Calculations on gaseous RhBr2 (name: rhodium dibromide) with binary-encounter-Bethe (BEB) theory on G0W0 levels//ωB97X-D3(BJ) (remark: not checked against measurements) yield a maximum total electron-impact ionization cross section of 14.2 Å² and a peak position of the electron-impact ionization cross section of 66 eV.
With binary-encounter-Bethe (BEB) theory on G0W0 levels//ωB97X-D3(BJ), we obtain for gaseous MoCl5(OMe2) (name: pentachloro(dimethyl ether)molybdenum) (remark: not checked against measurements) a maximum total electron-impact ionization cross section of 30.6 Å² and a peak position of the electron-impact ionization cross section of 70 eV.